DFT results

Within r2SCAN+rVV10, BaGaBi2 [C2/c] is found to have an abs. cross section per particle volume (small sphere in water, 400–700 nm) of 12 μm²/μm³ and an abs. cross section per particle volume (small sphere in water, 700–1350 nm) of 4.7 μm²/μm³.

Zr5In3Se [P63/mcm] was studied in r2SCAN, where its abs. cross section per particle volume (small sphere in water, 400–700 nm) equals 15 μm²/μm³ and its abs. cross section per particle volume (small sphere in water, 700–1350 nm) equals 4.9 μm²/μm³.

Within r2SCAN, ReNbSi [P-62m] is found to have an abs. cross section per particle volume (small sphere in water, 400–700 nm) of 7.9 μm²/μm³ and an abs. cross section per particle volume (small sphere in water, 700–1350 nm) of 4.6 μm²/μm³.

CaAu5Zn2 [Immm] was studied in r2SCAN, where its abs. cross section per particle volume (small sphere in water, 400–700 nm) equals 27 μm²/μm³ and its abs. cross section per particle volume (small sphere in water, 700–1350 nm) equals 2.7 μm²/μm³.

Within r2SCAN+rVV10, Th4GeAsSe2 [P2/m] is found to have an abs. cross section per particle volume (small sphere in water, 400–700 nm) of 20 μm²/μm³ and an abs. cross section per particle volume (small sphere in water, 700–1350 nm) of 14 μm²/μm³.

Rh3Al5 [Cmmm] was studied in r2SCAN, where its abs. cross section per particle volume (small sphere in water, 400–700 nm) equals 15 μm²/μm³ and its abs. cross section per particle volume (small sphere in water, 700–1350 nm) equals 7.6 μm²/μm³.

Within r2SCAN, AuPt3La2Si4 [P-4m2] is found to have an abs. cross section per particle volume (small sphere in water, 400–700 nm) of 18 μm²/μm³ and an abs. cross section per particle volume (small sphere in water, 700–1350 nm) of 8.2 μm²/μm³.

Within r2SCAN, Pd10LaCa [Pmmm] is found to have an abs. cross section per particle volume (small sphere in water, 400–700 nm) of 17 μm²/μm³ and an abs. cross section per particle volume (small sphere in water, 700–1350 nm) of 4.6 μm²/μm³.

Within r2SCAN, Ni3Hf [R-3m] is found to have an abs. cross section per particle volume (small sphere in water, 400–700 nm) of 9.0 μm²/μm³ and an abs. cross section per particle volume (small sphere in water, 700–1350 nm) of 2.5 μm²/μm³.

Within r2SCAN, Ba4Au3 [R-3m] is found to have an abs. cross section per particle volume (small sphere in water, 400–700 nm) of 43 μm²/μm³ and an abs. cross section per particle volume (small sphere in water, 700–1350 nm) of 9.4 μm²/μm³.

Within r2SCAN, AgCuSc4 [F-43m] is found to have an abs. cross section per particle volume (small sphere in water, 400–700 nm) of 21 μm²/μm³ and an abs. cross section per particle volume (small sphere in water, 700–1350 nm) of 5.3 μm²/μm³.

Mg2Sc3 [P4/mmm] was studied in r2SCAN, where its abs. cross section per particle volume (small sphere in water, 400–700 nm) equals 24 μm²/μm³ and its abs. cross section per particle volume (small sphere in water, 700–1350 nm) equals 7.5 μm²/μm³.

Within r2SCAN, Pd2ZrP2 [P-3m1] is found to have an abs. cross section per particle volume (small sphere in water, 400–700 nm) of 16 μm²/μm³ and an abs. cross section per particle volume (small sphere in water, 700–1350 nm) of 8.8 μm²/μm³.

Within r2SCAN, Ca2NiGa3 [Cm] is found to have an abs. cross section per particle volume (small sphere in water, 400–700 nm) of 17 μm²/μm³ and an abs. cross section per particle volume (small sphere in water, 700–1350 nm) of 5.9 μm²/μm³.

Within r2SCAN, copper germanium sulphide [P31m] is found to have an abs. cross section per particle volume (small sphere in water, 400–700 nm) of 11 μm²/μm³ and an abs. cross section per particle volume (small sphere in water, 700–1350 nm) of 4.5 μm²/μm³.

Within r2SCAN, InNiCoMn [F-43m] is found to have an abs. cross section per particle volume (small sphere in water, 400–700 nm) of 16 μm²/μm³ and an abs. cross section per particle volume (small sphere in water, 700–1350 nm) of 8.1 μm²/μm³.

Ag2Pd8Y [C2/m] was studied in r2SCAN, where its abs. cross section per particle volume (small sphere in water, 400–700 nm) equals 17 μm²/μm³ and its abs. cross section per particle volume (small sphere in water, 700–1350 nm) equals 4.8 μm²/μm³.

Pt3Rh3Nb2 [Pmmm] was studied in r2SCAN, where its abs. cross section per particle volume (small sphere in water, 400–700 nm) equals 6.1 μm²/μm³ and its abs. cross section per particle volume (small sphere in water, 700–1350 nm) equals 2.6 μm²/μm³.

Within r2SCAN, AlB2-type ytterbium diboride is found to have an abs. cross section per particle volume (small sphere in water, 400–700 nm) of 30 μm²/μm³ and an abs. cross section per particle volume (small sphere in water, 700–1350 nm) of 8.4 μm²/μm³.

Nb2Ta5Ti [I4/mmm] was studied in r2SCAN, where its abs. cross section per particle volume (small sphere in water, 400–700 nm) equals 18 μm²/μm³ and its abs. cross section per particle volume (small sphere in water, 700–1350 nm) equals 3.6 μm²/μm³.

Within r2SCAN, Be15Cu8Ta6 [Fm-3m] is found to have an abs. cross section per particle volume (small sphere in water, 400–700 nm) of 14 μm²/μm³ and an abs. cross section per particle volume (small sphere in water, 700–1350 nm) of 3.6 μm²/μm³.

Ba2Pt3AgBi4 [P-4m2] was studied in r2SCAN+rVV10, where its abs. cross section per particle volume (small sphere in water, 400–700 nm) equals 20 μm²/μm³ and its abs. cross section per particle volume (small sphere in water, 700–1350 nm) equals 7.6 μm²/μm³.

Within r2SCAN, Hf3Ni2Zn [P4/mmm] is found to have an abs. cross section per particle volume (small sphere in water, 400–700 nm) of 18 μm²/μm³ and an abs. cross section per particle volume (small sphere in water, 700–1350 nm) of 6.5 μm²/μm³.

Within r2SCAN, Rh4ZrMg2Ge [P4/mmm] is found to have an abs. cross section per particle volume (small sphere in water, 400–700 nm) of 13 μm²/μm³ and an abs. cross section per particle volume (small sphere in water, 700–1350 nm) of 4.9 μm²/μm³.